Lu2AgC [R-3m] / DFT-PBEsol (remark: without LO-TO splitting) / highest optical phonon frequency at Γ 447 cm-1
Y-Sc-Ag compound YScAg4 [C2/m, No. 12] / DFT-HSE06 (remark: without LO-TO splitting) / highest optical phonon frequency at Γ 221 cm-1
Sc-W-V compound ScWV4 [F-43m, No. 216] / DFT-HSE06 (remark: without LO-TO splitting) / highest optical phonon frequency at Γ 280 cm-1
Mg3CdTeS3 [R3m, No. 160], ε_[11-20] = -0.5%, uniaxial / DFT-r2SCAN (remark: without LO-TO splitting) / highest optical phonon frequency at Γ 320 cm-1
La-Sr-Ca compound LaSr2Ca3 [P4/mmm, No. 123] / DFT-PBEsol (remark: without LO-TO splitting) / highest optical phonon frequency at Γ 147 cm-1
ZnY2ScC (zinc yttrium scandium carbide) [P4/mmm, No. 123] / DFT-PBEsol (remark: without LO-TO splitting) / highest optical phonon frequency at Γ 454 cm-1
Pt-Au compound PtAu3 [P4/mmm, No. 123] / MACE-MPA-0 (machine-learned potential) (remark: without LO-TO splitting) / highest optical phonon frequency at Γ 140 cm-1
ordered Mg0.2Cd0.8O [I4/m, No. 87] / DFT-HSE06 (remark: without LO-TO splitting) / highest optical phonon frequency at Γ 447 cm-1
Zn5S2Se2Te [R3m, No. 160], biaxially strained by +1.5% in the (10-10) plane / DFT-r2SCAN (remark: without LO-TO splitting) / highest optical phonon frequency at Γ 321 cm-1
Au2ZnSnTe4 (gold zinc tin telluride) [I-4, No. 82] / PET-OMAD-S (machine-learned potential) (remark: without LO-TO splitting) / highest optical phonon frequency at Γ 173 cm-1
ordered Sc0.5Al0.5N [I41/amd, No. 141], at 8 gigapascals / DFT-r2SCAN (remark: without LO-TO splitting) / highest optical phonon frequency at Γ 678 cm-1
Nb-Al compound NbAl2 [P6/mmm, No. 191] / DFT (LDA) (remark: without LO-TO splitting) / highest optical phonon frequency at Γ 395 cm-1